DFT results

Ba4BiI5 (Immm); r2SCAN (remark: doubtful: the differences between the cells may be largely numerical noise or rounding); hole mass (harmonic mean over directions): 0.668 m_e
ScMn2Al4 (I4/mmm), on the lattice of ScMn2Ga4; r2SCAN; density of states within about 0.2 eV of the Fermi level: 0.459 states/eV per atom; spin polarisation near the Fermi level: -27.53 %; shear modulus (Hill average): 72.53 GPa; Young's modulus (Hill average): 170.7 GPa; elastic constant C11: 183.3 GPa; elastic constant C12: 75.13 GPa
YSb (Pm-3m), on the lattice of LaSb; LAK (remark: doubtful); mean Fermi velocity: 3.729 10⁵ m/s
stannite Cu2CdSiTe4 (I-42m), +2.4% biaxial strain in the (110) plane, other dimensions held; revPBE0; calculated band gap: 1.75 eV